| Formula | Space group | Case | Method | Remark | Result | measured |
|---|---|---|---|---|---|---|
| 4H diamond (C) | - | (0001) surface plane, 8.3 Å film, hydrogen-capped | PBEsol+D3(BJ) | - | valence band maximum below the vacuum level 3.42 eV | - |
| CuPt-ordered In0.5Ga0.5As | - | neutral As_Ga defect, 28-atom cell, from the pure elements | DFT-LDA | doubtful: it includes the strain energy of another functional's geometry | defect formation enthalpy ΔH_f 1.68 eV | - |
| Rb2N2O3Se3 | Pm, No. 6 | - | DFT (PBEsol) | - | mean atomic volume 25.5 Å^3/atom | - |
| ordered TiGa0.5Al0.5 | Pmmm, No. 47 | Ta_Ti defect, under +1% of biaxial strain in the (001) plane ({100} on the underlying tetragonal axes), 6.25% Ta | DFT (PBE) | - | DOS near E_F (about ±0.4 eV) 0.796 states/eV per atom | - |
| CoPdNi | P3m1, No. 156 | (11-20) surface plane, 7.8 Å film | r2SCAN meta-GGA | doubtful: it includes the strain energy of another functional's geometry | γ_surf 1.84 J/m² | - |
| wurtzite BP | P63mc | (10-10) surface, 8.3 Å film | HSE06@PBE | - | CBM depth below vacuum 4.06 eV | - |
| In4Ga2Se5S | Cm, No. 8 | - | r²SCAN+D4 | - | calculated minimum direct band gap 0.864 eV | - |
| AuI | P42/ncm, No. 138 | Te_I defect, under +3% of biaxial strain in the (001) plane, 6.25% Te | PBE+D3(BJ) | - | length of lattice vector a 4.398 Å; c 13.38 Å; mean dopant-site bond length (CN = 2) 2.572 Å; per-atom volume change ΔV/V_0 -0.694 % | - |
| scheelite-type HfSiO4 | I41/a | (001) surface, 10.5 Å film | RPBE | - | CBM depth below vacuum 2.65 eV | - |
| cubic perovskite KMnF3 | Pm-3m | - | HSE06 hybrid DFT | - | largest on-site spin moment 4.647 Bohr magnetons | ordered moment 5.1 μB (perovskite, for Mn, neutron diffraction) |
| CuZnAl4 | I422, No. 97 | - | PET-OMat-S (machine-learned potential) | - | mean atomic volume 15.6 Å^3/atom | - |
| ZrTiSe2Te2 | P2/m | neutral Zr vacancy, under -0.8% of biaxial strain in the (001) plane (on the ordered crystal's own axes), 24-atom cell | revTPSS | - | DOS near E_F (about ±0.4 eV) 0.354 states/eV per atom | - |